* monoclinic CaAu₄In₅ [C2/m, no. 12]: DFT (r2SCAN) interband imaginary permittivity ε″ at 3 eV 8.0, interband imaginary permittivity ε″ at 5 eV 3.6
* rhombohedral Tl₆HgBr₈ [R-3, no. 148]: r²SCAN+rVV10 E(VB) − E(VB−1) 0.05 eV
* monoclinic In₃NpCl₆ [P2₁/c, no. 14]: r²SCAN+U volume 32.6 A^3/atom
* hexagonal La₂RhAl₃ [P6₃/mmc, no. 194]: DFT (r2SCAN) ρ × λ (worst axis) 23.3 ×10⁻¹⁶ Ω m²
* tetragonal BaMgBr₄ [I4₁/a, no. 88]: r²SCAN+rVV10 Ba-site Vzz -1.18 ×10²¹ V/m², Ba quadrupolar asymmetry parameter ηQ 0.00, abs(CQ) for Ba 6.76 MHz, highest Ba NQR frequency 3.38 MHz, Mg-site Vzz 0.61 ×10²¹ V/m², Mg quadrupolar asymmetry parameter ηQ 0.00
* monoclinic Sr₆Y₂Al₄O₁₅ [C2, no. 5]: r²SCAN shifted to the HSE06 gap refractive index n along [010] at λ = 589 nm 1.78, index of refraction at 589 nm for light polarized 32° from the c-axis 1.79, index of refraction at 589 nm along a principal axis tilted 31° from a 1.80
* monoclinic Mn₂SnF₈ [C2/m, no. 12]: r²SCAN+U minimum Sn–F interatomic distance 1.95 Å, minimum Mn–F interatomic distance 2.09 Å
* hexagonal Ti₅Ge₃ [P6₃/mcm, no. 193]: DFT (r2SCAN) minimum Ti–Ge interatomic distance 2.58 Å, nearest-neighbour spacing d(Ti–Ti) 2.60 Å